Computed values

We ran DFT (PBEsol) on Al₅As₃Sb₂ (#44) (+3% biaxial strain in the (001) plane, other dimensions held) and found that its energy relative to the unstrained cell is 18.80 meV/atom and its mean in-plane stress, positive in tension is 3.769 GPa.
We ran optPBE-vdW on RbK₂NaBr₄ (#10) (+3% biaxial strain in the (001) plane, other dimensions held) and found that its energy relative to the unstrained cell is 5.924 meV/atom and its mean in-plane stress, positive in tension is 0.930 GPa.
We ran PET-OMAD-S+D3(BJ) (machine-learned potential) on BaPb₂V₆O₁₈ (#5) (+4.5% shear strain between [001] and [010]) and found that its energy relative to the unstrained cell is 1.930 meV/atom and its shear stress is 0.943 GPa.
When Al₄N₃P (#6) (-1.5% biaxial strain in the (001) plane) is calculated with TPSS, the energy relative to the unstrained cell is 5.326 meV/atom and the mean in-plane stress, positive in tension is -4.472 GPa.
We ran DFT (PBEsol) on SiGe (#164) (+0.75% biaxial strain in the (0001) plane) and found that its energy relative to the unstrained cell is 1.402 meV/atom and its mean in-plane stress, positive in tension is 1.386 GPa.
We ran DFT (PBEsol) on 15R-silicon carbide (#160) (-0.8% biaxial strain in the (11-20) plane) and found that its energy relative to the unstrained cell is 2.286 meV/atom and its mean in-plane stress, positive in tension is -4.472 GPa.
We ran PET-OMat-S (machine-learned potential) on Cs₂VI₃F (#71) (+2% uniaxial strain along [010]) and found that its energy relative to the unstrained cell is 1.436 meV/atom and its uniaxial stress, positive in tension is 0.593 GPa.
When wurtzite beryllium oxide (+4.5% shear strain between [1-100] and [11-20]) is calculated with DFT (PBEsol), the energy relative to the unstrained cell is 6.761 meV/atom and the shear stress is 6.977 GPa.